Computed values

r2SCAN+U predicts that BFeO3 (Pnma) (at T = 600 K) has a lattice thermal conductivity along the a axis within a single 100 nm grain of 4.5 W m-1 K-1, an intragrain lattice thermal conductivity along b for a grain size of 100 nm of 4.7 W m-1 K-1 and a κL ∥ c (within one 100 nm grain) of 4.2 W m-1 K-1. r2SCAN+rVV10 gives BaS2Sn (P2_1/c) (at T = 300 K) a lattice thermal conductivity along the a axis within a single 100 nm grain of 1.3 W m-1 K-1, an intragrain lattice thermal conductivity along b for a grain size of 100 nm of 0.65 W m-1 K-1 and a κL ∥ c (within one 100 nm grain) of 1.2 W m-1 K-1. r2SCAN+U gives AlF6Fe (R-3) (at T = 300 K) a lattice thermal conductivity along the a axis within a single 100 nm grain of 6.2 W m-1 K-1, an intragrain lattice thermal conductivity along b for a grain size of 100 nm of 6.2 W m-1 K-1 and a κL ∥ c (within one 100 nm grain) of 8.4 W m-1 K-1. r2SCAN+U gives GaMgMn2O6 (P1) (at T = 600 K) a lattice thermal conductivity along the a axis within a single 100 nm grain of 4.1 W m-1 K-1, an intragrain lattice thermal conductivity along b for a grain size of 100 nm of 4.1 W m-1 K-1 and a κL ∥ c (within one 100 nm grain) of 4.2 W m-1 K-1. r²SCAN predicts that Ca3Ta2O8 (Cmce) (at 300 K) has a lattice thermal conductivity along the a axis within a single 100 nm grain of 3.4 W m-1 K-1, an intragrain lattice thermal conductivity along b for a grain size of 100 nm of 2.4 W m-1 K-1 and a κL ∥ c (within one 100 nm grain) of 2.9 W m-1 K-1. r²SCAN gives B2Er2Na2O7 (P2_1/c) (at T = 300 K) a lattice thermal conductivity along the a axis within a single 100 nm grain of 1.0 W m-1 K-1, an intragrain lattice thermal conductivity along b for a grain size of 100 nm of 1.6 W m-1 K-1 and a κL ∥ c (within one 100 nm grain) of 1.5 W m-1 K-1. r2SCAN+rVV10 gives AuCdCsS2 (Cmme) (at T = 300 K) a lattice thermal conductivity along the a axis within a single 100 nm grain of 0.71 W m-1 K-1, an intragrain lattice thermal conductivity along b for a grain size of 100 nm of 0.44 W m-1 K-1 and a κL ∥ c (within one 100 nm grain) of 0.90 W m-1 K-1. r²SCAN gives α-Mg2O7V2 (P2_1/c) (at T = 300 K) a lattice thermal conductivity along the a axis within a single 100 nm grain of 4.4 W m-1 K-1, an intragrain lattice thermal conductivity along b for a grain size of 100 nm of 4.7 W m-1 K-1 and a κL ∥ c (within one 100 nm grain) of 4.0 W m-1 K-1. r2SCAN+rVV10 gives CaTe4Y2 (Imma) (at T = 600 K) a lattice thermal conductivity along the a axis within a single 100 nm grain of 1.5 W m-1 K-1, an intragrain lattice thermal conductivity along b for a grain size of 100 nm of 1.0 W m-1 K-1 and a κL ∥ c (within one 100 nm grain) of 1.3 W m-1 K-1. r²SCAN gives Ga2Al2GeO8 (C2/m) (at 300 K) a lattice thermal conductivity along the a axis within a single 100 nm grain of 6.1 W m-1 K-1, an intragrain lattice thermal conductivity along b for a grain size of 100 nm of 22 W m-1 K-1 and a κL ∥ c (within one 100 nm grain) of 7.7 W m-1 K-1. r2SCAN+rVV10 predicts that Mg2Ga2S5 (P-3m1) (at 300 K) has a lattice thermal conductivity along the a axis within a single 100 nm grain of 9.2 W m-1 K-1, an intragrain lattice thermal conductivity along b for a grain size of 100 nm of 9.2 W m-1 K-1 and a κL ∥ c (within one 100 nm grain) of 0.77 W m-1 K-1. r²SCAN predicts that BiGa2S4 (P4/nnc) (at T = 600 K) has a lattice thermal conductivity along the a axis within a single 100 nm grain of 1.1 W m-1 K-1, an intragrain lattice thermal conductivity along b for a grain size of 100 nm of 1.1 W m-1 K-1 and a κL ∥ c (within one 100 nm grain) of 2.6 W m-1 K-1. r2SCAN+U gives MnO8TaZr2 (C2/m) (at T = 300 K) a lattice thermal conductivity along the a axis within a single 100 nm grain of 5.1 W m-1 K-1, an intragrain lattice thermal conductivity along b for a grain size of 100 nm of 5.0 W m-1 K-1 and a κL ∥ c (within one 100 nm grain) of 5.7 W m-1 K-1. r²SCAN gives Al2Se3 (Cc) (at 300 K) a lattice thermal conductivity along the a axis within a single 100 nm grain of 2.7 W m-1 K-1, an intragrain lattice thermal conductivity along b for a grain size of 100 nm of 2.3 W m-1 K-1 and a κL ∥ c (within one 100 nm grain) of 3.9 W m-1 K-1. r²SCAN predicts that Sr4Cu2O7 (P21/c) (at 600 K) has a lattice thermal conductivity along the a axis within a single 100 nm grain of 2.0 W m-1 K-1, an intragrain lattice thermal conductivity along b for a grain size of 100 nm of 1.6 W m-1 K-1 and a κL ∥ c (within one 100 nm grain) of 1.7 W m-1 K-1. r2SCAN+U gives BaF5Ni (P2_12_12_1) (at T = 300 K) a lattice thermal conductivity along the a axis within a single 100 nm grain of 1.3 W m-1 K-1, an intragrain lattice thermal conductivity along b for a grain size of 100 nm of 1.3 W m-1 K-1 and a κL ∥ c (within one 100 nm grain) of 1.3 W m-1 K-1.